DFT results

[r2SCAN+rVV10] wurtzite-type ZnO with lithium substituted on 8.33% and yttrium on 8.33% of the cation sites, stress-free, one quasi-random Zn40Li4Y4O48 cell: effective coordination number of Zn = 3.9, mean bond length of Zn = 1.969 Å, effective coordination number of Li = 3.9, mean bond length of Li = 1.985 Å, effective coordination number of Y = 4.2, mean bond length of Y = 2.148 Å